Simulation summary

| formula | case | functional | remark | result |
|---|---|---|---|---|
| thermal ALD of CoSi on Co/Si-terminated CoSi(100) from Co(acac)2, then SiH4, then H2 | doses: 10 Pa for 2 s then 100 Pa for 10 s then 100 Pa for 10 s, with 5 s purges, acac: acetylacetonate | a mean-field microkinetic model on r2SCAN+rVV10//rev-vdW-DF2 (worse than guessing on published processes) | this model missed its lab check; growth from the precursor alone may be false; the model has no sink for the precursor's carbon, so any that stays limits growth; the precursor may be bound too weakly, as this method favours another spin; the slab's lower magnetic state isn't used; no growth of CoSi, with solid SiC favoured; that may be false, as this functional puts deposition too far uphill | net GPC (Co, 200 °C) 0.00 atoms/nm²; net GPC (Si, 200 °C) 0.00 atoms/nm²; net GPC (Co, 300 °C) 0.044 atoms/nm²; net GPC (Si, 300 °C) 0.088 atoms/nm² |
| thermal ALD of CoSi2 on Si-terminated CoSi2(111) from Co(EtCp)2, then SiHCl3, then H2 | doses: 10 Pa for 2 s then 100 Pa for 10 s then 100 Pa for 10 s, with 5 s purges | a mean-field microkinetic model on optB88-vdW//rev-vdW-DF2 (worse than guessing on published processes) | this model missed its lab check; growth from the precursor alone may be false; the model has no sink for the precursor's carbon, so any that stays limits growth; some by-products' volatility is assumed; no growth of CoSi2; that may be false, as this functional puts deposition too far uphill | net GPC (Co, 100 °C) 0.00 atoms/nm²; net GPC (Si, 100 °C) 0.00 atoms/nm² |